Computed values

amorphous Ga-Zn-O with Ga:Zn = 2:1, O atom (neighbours Ga at 1.83 Å (which has 5 O), Ga at 1.85 Å (4 O), Zn at 1.99 Å (4 O)), quenched sample no. 4, free of defects, convolved with a 1 eV broadening function, energies calibrated on the observed peak of ZnO | LAK with a full core hole on r²SCAN geometries (remark: not checked against measurements; a learned potential made the glass) | O K-edge absorption cross section at the 1st of 3 peaks: 0.95 Mb | O K-edge XAS intensity at the top of peak 2 of 3 (as a cross section): 1.14 Mb | σ_peak (O K-edge XAS, peak 3 of 3): 0.43 Mb
ordered Hf0.5Zr0.5O2 (#7), tantalum dopant on a hafnium site, polar orthorhombic phase, Hf and Zr in alternate (001) planes, charge -2, spin 1/2, about C1 symmetry, nucleus: Zr with 7 O at 2.04 to 2.25 Å, 3.4 Å from the atom with the most spin | DD-PBE0 on HSE06 geometries (remark: hardly checked against measurements for such a metal; this charge is never the stable one; the isotropic part lacks core polarization) | b(⁹¹Zr) (axial hf coupling, A∥ = a + 2b): 0.85 MHz
CoSi2 (Fm-3m), Rh migration by the vacancy mechanism, starting from Rh on Si's site and a vacancy of Si, whose lowest pair has Rh moved to Co's site | RPBE on r²SCAN geometries (remark: the same calculation in r2SCAN missed its lab check; an upper bound; a lower path may be missing) | Ea for diffusion at constant cv: 1.21 eV
beta-silicon nitride, hafnium dopant on a silicon site adjacent to a carbon dopant on a silicon site, total magnetic moment 1 μB for q = -1 and 0 μB for q = -2 | r2SCAN (remark: it has rearranged away from the named sites; such values missed their lab check) | reorganization energy in charge state -2, from the optimized geometry of charge state -1: 1.65 eV
elementary step CH3C(C)O* → O* + CH3CC* on an Si-terminated MnP-type RhSi(011) slab (lattice setting b < a < c) carrying 15.2 preadsorbed Si per nm², supercell area of 1.58 nm² | r²SCAN+rVV10//rev-vdW-DF2 (remark: the same calculation in rev-vdW-DF2 missed its lab check on clean surfaces' barriers; the barrier may be too high, as the path starts above the reactants' lowest state; the surface itself rearranges) | reverse barrier height, Eb,rev, from products at infinite separation on the surface: 1.92 eV
monolayer of MoS2, then modified (S replaced by 2 O: 2.9 per nm²), recoil ejection of S from the surface, 1.40 nm² slab at 0 K, S launched along the outward normal from 2.17 Å below the top atom, 4 bonds to substrate Mo | HSE06 on r²SCAN geometries (remark: not checked against measurements) | E_removal (neutral S to infinite separation, unrelaxed): 5.76 eV
zinc blende boron nitride, carbon dopant on a nitrogen site adjacent to a carbon dopant on a nitrogen site, charge +1, spin 1/2, about C2v symmetry, nucleus: C with 3 B at 1.57 to 1.59 Å, part of the defect and with the most spin, mean of 2 alike | r²SCAN on HSE06 geometries | atomic spin population (Voronoi partitioning): 0.128 electrons
low-cristobalite SiO2(101) (single-silanol coverage: 4.9 nm⁻²), band of the Si-O stretch of OH bonded to Si (mixed with the motion of the slab's own bonds; bend of OH bonded to Si; the higher in wavenumber of 2 such; 6 modes per cell) at the reacting site after the step Zr-O-H* + HfCl4 → Zr-O-HfCl3* + HCl (earlier: ZrCl4 binds at O-H and loses Cl as HCl, then H2O replaces the grafted group's Cl with OH, releasing HCl (three times)), 1.6 nm² surface cell | PBEsol (remark: the product may have lower forms) | mean bond distance of the stretching bonds: 1.628 Å
a bilayer of GaSe-type GaInTe2 (Te-Ga-In-Te from the bottom) in AbbA CbbC stacking, sites lettered from the bottom, anions in capitals | HSE06-D3(BJ) on r²SCAN+rVV10 geometries (remark: not checked against measurements) | electrostatic potential jump from the vacuum below to the vacuum above: -240.4 mV
dissociation of Ir(acac)(CO)2* into Ir(CO)2* and acac* on Ir(111) holding 5.0 O adatoms per nm², 1.61 nm² cell, acac: acetylacetonate | r²SCAN+rVV10//rev-vdW-DF2 (remark: the same calculation in rev-vdW-DF2 missed its lab check on clean surfaces' barriers; only an estimate, as no saddle converged) | intrinsic activation energy of the surface step, from the adsorbed reactant: 1.06 eV | apparent activation energy relative to the gas-phase reactant: -2.06 eV | transition-state energy relative to that on the clean surface, both referenced to the gas phase: 0.34 eV
a-InGaZnO4, O atom (neighbours Ga at 1.85 Å (which has 4 O), Ga at 1.98 Å (5 O), In at 2.25 Å (5 O); 2.39 Å from the defect) at an O vacancy (charge +2; the missing O was bonded to 2 Ga and 1 Zn; nearest metals Zn at 2.1 Å, Ga at 2.4 Å, Zn at 2.9 Å, Ga at 2.9 Å and In at 3.1 Å) | r²SCAN with half a core hole (remark: such values missed their lab check; a learned potential made the glass) | change in oxygen K-edge X-ray absorption onset energy from that of the same atom without the defect: -0.14 eV | shift of the intensity-weighted mean energy of the O K-edge absorption vs. the same atom with the defect absent: -0.66 eV
F⁻-mediated splitting of Ti(OH)2F-OTi(OH)3 (TiO2 model cluster) at its Ti–O bond under aqueous conditions, +3 explicit H₂O, c(etchant) = 1 mol/L, metal first coordinates the entering group, alternative to the most favorable path found | ωB97M-V/SMD//B3LYP-D4 (remark: this method missed its lab check; the metal has fewer neighbors than in many solids, so may react far more easily than its film; the metal may hold too few waters; ωB97M-V's barriers on metals are below measured ones; forms with a further bridge, which can be much lower, were left out) | activation free energy at 25 °C (largest rise from the reactants or any earlier minimum): 47.7 kJ/mol
SiH3N(CH3)2* → N(CH3)2* + SiH3* step on Si-terminated Mo3Si(110) already holding 3.7 PF3* per nm², supercell area of 1.35 nm² | r²SCAN+rVV10//rev-vdW-DF2 (remark: the same calculation in rev-vdW-DF2 missed its lab check on clean surfaces' barriers; the layer rearranges into a higher form than its reference, and a lower one may exist) | intrinsic activation energy of the surface step, from the adsorbed reactant: 1.56 eV
monoclinic hafnium oxide (#14), oxygen vacancy defect adjacent to a tungsten dopant on a hafnium site, on an O site with 3 Hf neighbours (mean bond length 2.08 Å), total moment 2 μB at q = +2 and 1 μB at q = +1, metastable geometry at q = +2 and +1 | r2SCAN (remark: the host also self-traps holes; such energies were too low in their lab check) | vertical emission energy for radiative hole capture at charge state +1: 1.68 eV | vertical excitation energy from the VBM to the defect level, initial charge state +2: 3.49 eV
monoclinic zirconia (#14), silicon dopant on a zirconium site adjacent to a nitrogen dopant on an oxygen site, charge 0, spin 1/2, on the O site with 4 Zr at a mean 2.21 Å, about C1 symmetry, nucleus: O with 3 Zr at 2.04 to 2.12 Å, 2.64 Å from the atom with the most spin | r²SCAN on HSE06 geometries (remark: this charge is never the stable one; in a test radical the isotropic part was over 25% off the all-electron value) | isotropic hyperfine parameter a for ¹⁷O: -3.85 MHz | ¹⁷O dipolar hyperfine coupling T (A∥ = a_iso + 2T): -2.20 MHz
a-InGaZnO (In:Ga:Zn = 10:1:1), Ga atom (bonded to 5 O; 2.85 Å from the defect) at an O vacancy holding two H (charge +2; as one H on metal and a hydroxyl; the missing O was bonded to 2 Ga and 1 Zn; nearest metals Ga at 1.8 Å, Zn at 1.9 Å, Ga at 2.8 Å, Ga at 3.2 Å and In at 3.5 Å) | r2SCAN (remark: not checked against measurements; a learned potential made the glass; without the cell's charged background, about 0.2 eV higher per unit of positive charge; with the core hole its sign may differ) | initial-state gallium 1s core-electron binding energy minus its mean value in the film without defects: 0.09 eV | defect-induced initial-state shift in the Ga 1s binding energy of the same atom: -0.06 eV
Ge_Ga defect near the interface between amorphous HfO2 and the amorphous InGaZnO4 beneath it, within non-crystalline InGaZnO4, 2.9 Å from interface no. 1 | r2SCAN (remark: one site in one model; shallow levels aren't counted) | charge state stable throughout the band gap of amorphous InGaZnO4: 1 e
(0001) face of wurtzite-structure ZnO after hydroxylation, carrying 5.6 OH bridges per nm², C atom (in C2H5Zn; bonded to 3 H and C) of reacted ZnEt2 (split into C2H5Zn (on O) and C2H5 (on Zn)), adsorbed at an areal density of 0.92/nm² | r²SCAN ΔSCF on r²SCAN+rVV10 geometries (remark: its lab check passed, but had no case like this; the slab has an unscreened polarization field; the slab's own field lowers the top's lines by roughly 0.2 eV against the substrate's; other products may be lower) | binding energy Eb of the carbon 1s level with respect to the vacuum level of the surface without adsorbates (calibrated to one measured line): 288.08 eV
N_O defect near the interface between amorphous HfO2 and the amorphous In3GaZn2O8 beneath it, within non-crystalline In3GaZn2O8, 6.4 Å from interface no. 1 | TASK (remark: one site in one model; the glass itself may hold the carrier; includes a wider rearrangement of the stack; its depth differs with its charge; the same calculation in HSE06 missed its lab check) | +5/+4 trap level above the valence band edge of amorphous In3GaZn2O8: 0.29 eV | +4/+2 trap level above the valence band edge of amorphous In3GaZn2O8: 0.32 eV
a 6-atom Nb cluster on bare α-Al2O3(0001), lowest form found, unreacted with the surface | PBEsol (remark: the same calculation in r2SCAN+rVV10 missed its lab check) | energy per atom to break the cluster up completely into isolated adatoms on the surface: 2.23 eV | binding energy of one atom to the rest of the adsorbed cluster, relative to an isolated adatom (positive if bound): 2.55 eV | per-atom energy with the bulk metal as zero: 1.97 eV | energy required to break up into separate 4- and 2-atom clusters on the surface: 3.57 eV | energy required to break up into separate 3- and 3-atom clusters on the surface: 2.97 eV
amorphous In-Zn oxide (In:Zn = 1:5), O atom (bonded to 1 In and 3 Zn; 3.24 Å from the defect) at an O vacancy holding one H (charge +1; as H on metal; the missing O was bonded to 1 In and 3 Zn; nearest metals In at 2.0 Å, Zn at 2.1 Å, Zn at 2.3 Å, Zn at 3.1 Å and Zn at 3.2 Å) | LAK on r²SCAN geometries (remark: such values missed their lab check; a learned potential made the glass) | ¹⁷O quadrupole coupling constant (C_Q): 2.67 MHz
a-InGaZnO (In:Ga:Zn = 5:1:6), O atom (bonded to 2 In and 2 Zn; 3.69 Å from the defect) at an O vacancy holding one H (charge -1; as H on metal; the missing O was bonded to 3 In and 1 Ga; nearest metals In at 2.2 Å, In at 2.6 Å, Ga at 2.7 Å, In at 2.8 Å and In at 3.3 Å) | HSE06 on r²SCAN geometries (remark: such values missed their lab check; a learned potential made the glass; it may ionize in a larger cell; metals trap two of the electrons, and in HSE06 such forms are almost never as stable as charge +1) | ¹⁷O quadrupole coupling constant (C_Q): 1.56 MHz
hydroxylated h-La2O3(0001) with 10.0 OH nm⁻², surface O atom (bonded to 3 La; 1.0 Å below the adsorbate-free surface's top heavy atom) beside the adsorbed product of the step O-H* + ZnEt2 → O-ZnEt* + C2H6, adsorbed at an areal density of 0.83/nm² | HSE06 ΔSCF on r²SCAN+rVV10 geometries (remark: its lab check passed, but had no case like this; one of several forms of this termination; the surface is metastable, as it has a lower form; the product may have lower forms; a little less sure, as it converged slowly) | binding energy Eb of the oxygen 1s level with respect to the vacuum level of the surface without adsorbates (calibrated to one measured line): 531.83 eV
the gas-phase oxidative addition Cu(hfac) + SiH2Cl2 → Cu(SiH2Cl)(hfac)Cl, hfac: hexafluoroacetylacetonate | ωB97X-D3(BJ) (remark: a species has a lower, rearranged form; a species is a high-lying triplet, not what would really form) | Hirshfeld charge on Cu in the product: 0.59 e